According to rVV10, a two-dimensional crystal of monoclinic Hf₂VS₄Te₂ [C2/m] (1 ML) has a nearest-neighbor distance averaged over all atoms of 2.577 Å, a thickness between the outermost atoms of 3.791 Å, a lattice parameter a of 3.575 Å and a length of lattice vector b of 19.31 Å. According to hybrid DFT (HSE06), a (11-20) slab of trigonal MgZn₃S₃Se [P3m1] (7.8 Å slab) has a calculated direct band gap of 3.592 eV.